Ti4O5 in I4/m, +2% biaxial strain in the (100) plane, other dimensions held by DFT-HSE06 => theoretical energy gap 0.00 eV